SnCoGe (F-43m) by DFT-PBEsol -> bulk elastic modulus 121 GPa
In3Al2GaSb6 (P31m) by PET-MAD-S 1.6 (machine-learned potential) -> bulk elastic modulus 46 GPa
Al5N3O3 (Pmm2) by DFT-PBEsol -> bulk elastic modulus 125 GPa
VSi (P213) by PET-OMAD-S (machine-learned potential) -> bulk elastic modulus 178 GPa
ZrNbMoRu (F-43m) by DFT-PBEsol -> bulk elastic modulus 213 GPa
CsNaMg2As2 (P4mm) by DFT-PBEsol -> bulk elastic modulus 22 GPa
AlGaSi2O6 (P31m) by MACE-MPA-0+D3(BJ) (machine-learned potential) -> bulk elastic modulus 153 GPa
CuHg2AlTeS3 (P1) by DFT-PBEsol -> bulk elastic modulus 64 GPa